Crystal; Space group; Theory; Electronic density of states near the Fermi level (within about 0.2 eV) [states/eV per atom]
cubic Ni₃W; Pm-3n; HISS; 0.217